amorphous oxide with a metal composition of In:Ga:Zn = 2:3:1, In atom (bonded to 5 O at 2.02 to 2.20 Å), defect-free, melt-quenched sample 4
functional: LAK on r²SCAN geometries
remark: such values missed their lab check, which had only other elements; a learned potential made the glass; the sign means little, as η is near 1
¹¹⁵In nuclear quadrupole coupling constant (C_Q): -175 MHz

amorphous In-Zn-O with In:Zn = 5:1, In atom (bonded to 6 O; 2.52 Å from the defect) at interstitial H (charge -1; as a hydroxyl; nearest metals Zn at 2.4 Å, Zn at 2.4 Å, Zn at 2.5 Å, In at 2.5 Å and In at 3.1 Å)
functional: HSE06 on r²SCAN geometries
remark: such values missed their lab check, which had only other elements; a learned potential made the glass; metals trap two of the electrons, and in HSE06 such forms are almost never as stable as charge +1; includes a lasting rearrangement of the glass
¹¹⁵In nuclear quadrupole coupling constant (C_Q): -159 MHz

amorphous In-Ga-Zn oxide (In:Ga:Zn = 1:1:2), In atom (bonded to 4 O at 2.03 to 2.21 Å), defect-free, quenched sample 8
functional: LAK on r²SCAN geometries
remark: such values missed their lab check, which had only other elements; a learned potential made the glass
¹¹⁵In nuclear quadrupole coupling constant (C_Q): -370 MHz

amorphous In-Ga oxide (In:Ga = 1:1), In atom (bonded to 4 O; 3.78 Å from the defect) at an O vacancy holding two H (charge 0; as two H on metals; the missing O was bonded to 3 In and 1 Ga; nearest metals In at 1.9 Å, In at 2.1 Å, Ga at 2.4 Å, In at 2.5 Å and In at 3.9 Å)
functional: r2SCAN meta-GGA
remark: such values missed their lab check, which had only other elements; a learned potential made the glass
¹¹⁵In nuclear quadrupole coupling constant (C_Q): 387 MHz
asymmetry η$_{Q}$ of the quadrupole coupling tensor: 0.55

amorphous In-Ga-O with In:Ga = 2:1, In atom (bonded to 5 O; 3.58 Å from the defect) at interstitial H (charge -1; as a hydroxyl; nearest metals In at 2.6 Å, In at 2.6 Å, Ga at 2.8 Å, Ga at 2.9 Å and In at 2.9 Å)
functional: LAK on r²SCAN geometries
remark: such values missed their lab check, which had only other elements; a learned potential made the glass; it may ionize in a larger cell; metals trap two of the electrons, and in HSE06 such forms are almost never as stable as charge +1; includes a lasting rearrangement of the glass; the sign means little, as η is near 1
¹¹⁵In nuclear quadrupole coupling constant (C_Q): -101 MHz

amorphous In-Zn oxide (In:Zn = 2:1), In atom (bonded to 5 O at 2.04 to 2.19 Å), defect-free, quenched sample 3
functional: LAK on r²SCAN geometries
remark: such values missed their lab check, which had only other elements; a learned potential made the glass
¹¹⁵In nuclear quadrupole coupling constant (C_Q): 323 MHz

amorphous oxide with a metal composition of In:Ga:Zn = 10:1:1, In atom (bonded to 5 O; to 6 O without the defect; 3.82 Å from the defect) at interstitial H (charge +1; as a hydroxyl; nearest metals Zn at 2.5 Å, In at 2.8 Å, In at 2.9 Å, In at 3.0 Å and In at 3.0 Å)
functional: r2SCAN meta-GGA
remark: such values missed their lab check, which had only other elements; a learned potential made the glass; the structure isn't a minimum in HSE06; includes a lasting rearrangement of the glass; the sign means little, as η is near 1
¹¹⁵In nuclear quadrupole coupling constant (C_Q): -267 MHz
asymmetry η$_{Q}$ of the quadrupole coupling tensor: 0.92

am-InGaZnO$_{4}$, In atom (bonded to 5 O; 2.80 Å from the defect) at an O vacancy with one H 2.7 Å away (charge -1; as H on metal; the missing O was bonded to 1 In and 2 Zn; the metals nearest to the vacant site are Zn at 1.2 Å, Zn at 1.8 Å, In at 2.3 Å, Ga at 2.9 Å and Ga at 2.9 Å)
functional: HSE06 on r²SCAN geometries
remark: such values missed their lab check, which had only other elements; a learned potential made the glass; metals trap two of the electrons, and in HSE06 such forms are almost never as stable as charge +1
¹¹⁵In nuclear quadrupole coupling constant (C_Q): 251 MHz

amorphous oxide with a metal composition of In:Ga:Zn = 3:2:1, In atom (bonded to 6 O; 2.79 Å from the defect) at interstitial H (charge +1; as a hydroxyl; nearest metals In at 2.3 Å, In at 2.5 Å, In at 2.6 Å, Zn at 2.7 Å and In at 2.8 Å)
functional: r2SCAN meta-GGA
remark: such values missed their lab check, which had only other elements; a learned potential made the glass
¹¹⁵In nuclear quadrupole coupling constant (C_Q): 228 MHz
asymmetry η$_{Q}$ of the quadrupole coupling tensor: 0.44

amorphous oxide with a metal composition of In:Ga:Zn = 3:1:1, In atom (bonded to 4 O; to 5 O without the defect; 2.58 Å from the defect) at an O vacancy (charge +2; the missing O was bonded to 4 In; nearest metals In at 2.2 Å, In at 2.6 Å, In at 2.7 Å, In at 3.1 Å and In at 3.6 Å)
functional: LAK on r²SCAN geometries
remark: such values missed their lab check, which had only other elements; a learned potential made the glass
¹¹⁵In nuclear quadrupole coupling constant (C_Q): 284 MHz

amorphous oxide with a metal composition of In:Ga:Zn = 4:1:1, In atom (bonded to 5 O and 1 H; to 6 O without the defect; 2.06 Å from the defect) at an O vacancy holding two H (charge +2; as one H on metal and a hydroxyl; the missing O was bonded to 3 In and 1 Zn; nearest metals In at 2.1 Å, In at 2.3 Å, Zn at 2.3 Å, In at 2.6 Å and Ga at 3.3 Å)
functional: r2SCAN meta-GGA
remark: such values missed their lab check, which had only other elements; a learned potential made the glass
¹¹⁵In nuclear quadrupole coupling constant (C_Q): 140 MHz
asymmetry η$_{Q}$ of the quadrupole coupling tensor: 0.26

amorphous oxide with a metal composition of In:Ga:Zn = 2:1:2, In atom (bonded to 6 O at 2.12 to 2.32 Å), defect-free, melt-quenched sample 7
functional: LAK on r²SCAN geometries
remark: such values missed their lab check, which had only other elements; a learned potential made the glass
¹¹⁵In nuclear quadrupole coupling constant (C_Q): 85 MHz